Simulation summary

## trigonal Cd2Hg4S3Se3 [P3m1], +1.2% biaxial strain in the (0001) plane
DFT-PBEsol results
V/N: 27 Å³/atom